Cr₂NbO₆ (space group P2₁/c); r2SCAN+U (remark: the magnetic order is undecided); net moment: 0.56 μB per atom
SnP₂S₇ (space group Aea2); r2SCAN+rVV10; energy of formation: -0.31 eV per atom
Ba₃La₂Sb₄ (space group Pnma); r²SCAN; volume: 38.0 Å³ per atom
CoIrO3 (space group R3c); r2SCAN+U; volume: 10.5 Å³ per atom
VSe (vanadium(II) selenide) (space group P6₃/mmc); r2SCAN+rVV10; energy of formation: -1.06 eV per atom
AgFeBr₄ (space group P4̄2c); r2SCAN+U+rVV10; net moment: 0.00 μB per atom
V₇Cr₃B₁₆ (space group Pmm2); r²SCAN; energy of formation: -0.71 eV per atom
BeSi₂O₅ (space group P1̄); r2SCAN+rVV10; energy of formation: -3.01 eV per atom
CuNbO₃(CO₂) (space group P1̄), without spin polarization; r2SCAN+rVV10; volume: 13.9 Å³ per atom
TeO (tellurium(II) oxide) (space group P2₁); r2SCAN+rVV10; energy of formation: -0.81 eV per atom
NiAl₃O₆ (space group R3); r2SCAN+U (remark: the magnetic order is undecided); net moment: 0.00 μB per atom
BeB₂O₄ (011) (space group Pc); r²SCAN (remark: may be polar); surface energy: 1.64 J/m²